At the DFT (r2SCAN) level, a single B atom inserted into amorphous MoN (in one cell, at the most stable site, with nearby atoms N 1.45, N 1.46, N 1.47, Mo 2.47, Mo 2.47, Mo 2.48 Å away) (remark: a learned potential made the glass) shows an AIM charge of B of 2.15 e, a B partial volume (approx.) of 0.1 Å³ and a maximum host-atom displacement (N atom) of 0.99 Å. According to transition-state theory on rev-vdW-DF2//r2SCAN+rVV10, the reaction O-H* + HfCp(NMe2)3 → O-Hf(C5H5)(NMe2)2* + HNMe2 (HfCp(NMe2)3 = (cyclopentadienyl)tris(dimethylamido)hafnium) at a full inhibitor layer of pivalic acid (bound by tBuCOOH + OH* → C5H9O2* + H2O; 3.3 per nm²) on a-HfO2 slab with 6.7 surface OH per nm² (surface cell area 1.19 nm², p = 10 Pa) (remark: not checked against measurements; a surface atom is drawn up, over an unknown barrier; an unconfirmed saddle; one patch of a glass that a learned potential made; with estimated vibrations) has an Arrhenius E_a of the reaction from the adsorbed state at 250 °C of 2.60 eV, a lg(k/s⁻¹) for the reaction starting from the adsorbed state, 250 °C of -17.0, a log10 k_r (reverse reaction, k_r in s⁻¹) at 250 °C of 8.1 and a decadic logarithm of the reaction probability per incident molecule at 250 °C of -31.4. At the DFT (r2SCAN) level, an ordered substitutional alloy with Ga occupying 1/6 of the Al sites in AlN in #186 (wurtzite phase, neutral Al5GaN6 cell with P31m symmetry, under uniaxial tensile stress in the [0001] direction) shows a volume change at 1% tensile strain of 0.6 %, a volume change at 2.5% tensile strain of 1.6 %, a volume change at 5% tensile strain of 3.4 %, a volume change at 7.5% tensile strain of 5.3 %, a volume change at 10% tensile strain of 7.4 % and a volume change at 12.5% tensile strain of 9.7 %. According to DFT (LDA), lead-doped Hf0.5Zr0.5O2 in the polar Pca2_1 phase, Pb on 9.38% of cation sites with compensating V_O on 4.69% of O sites (zero stress, single Zr15Hf14Pb3O61 SQS, homogeneous polarization switching via Pbcm, O ions crossing the cation planes) (remark: the same calculation in r2SCAN+rVV10 missed its lab check; real films switch at far lower fields) has an ideal coercive field from the steepest point of the switching energy profile, forward of 14.3 MV/cm and an intrinsic coercive field from max. dE/dP along the path, backward switching of 15.5 MV/cm. At the DFT-PBEsol level, an ordered substitutional alloy with Al occupying 1/8 of the Ga sites in GaN in #186 (wurtzite, charge-neutral Ga7AlN8 supercell, space group P3m1) shows a mean a-axis lattice parameter in terms of the host cell of 3.176 Å and a c_avg (host-cell basis) of 5.169 Å. According to ωB97M-V/SMD//B3LYP-D4, the aqueous cleavage of the Si-C bond of SiF3-CH3 (a cluster model of a low-k organosilicate) by F⁻ (4 further explicit waters, etchant at 1 mol/L, associative path) (remark: this method missed its lab check) has an in vacuo electronic energy contribution to the free energy of activation at 25 °C of 167.9 kJ/mol, a continuum solvation term of the activation Gibbs energy ΔG‡ at 25 °C of -41.0 kJ/mol, a zero-point energy contribution to the Gibbs free energy of activation at 25 °C of -11.0 kJ/mol, a thermal enthalpy part of the Gibbs energy barrier at 25 °C of -3.4 kJ/mol and a ΔG‡ − ΔH‡ at 25 °C (entropic term, −TΔS‡) of 9.1 kJ/mol. At the RPBE on rescaled r2SCAN geometries level, an extra F atom in amorphous TiN (mean over cells, without zero-point energy) (remark: not checked against measurements; a cell of the glass isn't fully settled; for H in metallic glasses such barriers are mostly above the measured ones; a learned potential made the glass) shows a per-atom permeation barrier relative to gaseous F2 of -1.02 eV. At the DFT (LDA) level, a rutile cell of 8 TiO2 formula units with substitution of 2 In for Ti and 2 F for O (lowest arrangement found, stress-free, space group Amm2, the ideal rutile cell's axes a ≤ b) (remark: the same calculation in r2SCAN+rVV10 missed its lab check; undoped rutile TiO2 comes out much too soft) shows a soft TO mode frequency for E ∥ a of 197 1/cm, a b-axis soft-mode frequency of 197 1/cm, a c-axis soft-mode frequency of 147 1/cm, a soft-mode dielectric strength normalised to the sum over all polar phonons (E ∥ a) of 0.61, a ratio of the soft-mode dielectric strength to the ionic permittivity along b of 0.61 and a relative contribution of the soft mode to the lattice dielectric constant along c of 0.16.